First-principles data

RPBE on r2SCAN+rVV10 geometries run on polar Pca2_1 Hf0.5Zr0.5O2(001) slab between the (110) faces of two tungsten electrodes shorted together, 8 cation planes thick, ordered alloy, bcc W strained to fit the film, single domain, polarization counted from cubic fluorite, with Sn in place of all the outermost cations at its top interface, polarized toward the top interface (remark: not checked against measurements; an interface reacted) finished: out-of-plane electric field in the film (negative when opposite to the polarization) = 3.5 MV/cm
r²SCAN run on wurtzite-structure ZnO with 25% of its cation sites occupied by Be, (0001) film at +3% biaxial strain, one quasi-random Zn36Be12O48 cell, uniform polarization reversal through the layered hexagonal structure (remark: not checked against measurements) finished: activation barrier for ferroelectric switching = 152.0 meV per formula unit, ΔE between final and initial polarization states, E_final − E_initial, with dopants kept on their original sites = -3.5 meV per formula unit, P_s = ΔP/2 along the c axis = 80.5 μC cm⁻²
r2SCAN on HSE06 geometries run on HfSiO4 in I41/amd, Fe on Hf's site, charge 0, spin 3, about C1 symmetry, nucleus: O with 1 Si at 1.64 Å, 1 Fe at 2.11 Å and 1 Hf at 2.24 Å, 2.11 Å from the atom with the most spin (remark: the ground state is unsure) finished: eQV_zz/h at the ¹⁷O nucleus = 3.83 MHz, Voronoi spin population of the atom = 0.105 electrons
r2SCAN on HSE06 geometries run on β-Ga2O3, Ca_Ga-C_O associate, charge 0, spin 1/2, on the O site with 3 Ga at a mean 1.91 Å and the Ga site with 6 O at a mean 2.00 Å, about C1 symmetry, nucleus: O with 1 C at 1.42 Å and 2 Ga at 1.91 to 2.18 Å, 1.42 Å from the atom with the most spin (remark: in a test radical the isotropic part was over 25% off the all-electron value) finished: ¹⁷O Fermi contact term = -29.4 MHz, A_dip(¹⁷O) (A∥ = A_iso + 2A_dip) = -22.6 MHz
G0W0@ωB97X-D3(BJ)//ωB97X-D3(BJ) run on gaseous Co(CO)(NO)(thf), name: carbonyl(nitrosyl)(tetrahydrofuran)cobalt (remark: not checked against measurements; spin-contaminated) finished: binding energy of occupied level 19 counted down from the HOMO, degenerate levels counted once = 14.7 eV, binding energy of occupied level 20 counted down from the HOMO, degenerate levels counted once = 15.1 eV, binding energy of occupied level 21 counted down from the HOMO, degenerate levels counted once = 15.3 eV, binding energy of occupied level 22 counted down from the HOMO, degenerate levels counted once = 15.3 eV, binding energy of occupied level 23 counted down from the HOMO, degenerate levels counted once = 16.0 eV, binding energy of occupied level 24 counted down from the HOMO, degenerate levels counted once = 16.0 eV
RPBE run on H diffusion in fcc Ir along the Σ3 (112) symmetric tilt grain boundary with tilt axis [1-10] (remark: the same calculation in r2SCAN missed its lab check) finished: activation enthalpy of diffusion in the [1-10] direction, including any defect formation enthalpy = 0.10 eV, activation enthalpy of diffusion in the [11-1] direction, including any defect formation enthalpy = 0.73 eV, change in diffusion activation energy from bulk to boundary (direction of lowest activation energy) = -0.21 eV, Q_gb,min − Q_bulk + E_seg = -0.82 eV
HSE run on O vacancy with added F near the amorphous SiO2/amorphous InGaZnO4 interface, 1.2 Å into the amorphous InGaZnO4 from interface 2 (remark: one site in one model; includes a wider rearrangement of the stack; a lower structure may be missing; not checked against measurements) finished: binding energy (positive if bound) relative to interstitial F 5.1 Å into the amorphous InGaZnO4, Fermi level at the VBM of amorphous InGaZnO4 = 2.47 eV, binding energy relative to interstitial F 5.1 Å into amorphous InGaZnO4, bound positive, midgap Fermi level of amorphous InGaZnO4 = 2.47 eV
harmonic transition-state theory on r2SCAN+rVV10//rev-vdW-DF2 run on reaction Co(CH2CHCH2)(CO)3* → Co(CH2CHCH2)(CO)2* + CO* on the Co/Si termination of CoSi(100) precovered by CH2CHCH2 at 2.6 per nm², 1.56 nm² cell (remark: the same calculation in rev-vdW-DF2 missed its lab check on clean surfaces' barriers; the barrier may be too high, as the path starts above the reactants' lowest state; any barrier to entering the layer is left out; the slab's lower magnetic state isn't used; may be too fast, as any rise to the separated fragments isn't counted) finished: common logarithm of the reaction probability per surface collision from the gas phase at 300 °C, layer blocking not included = -0.1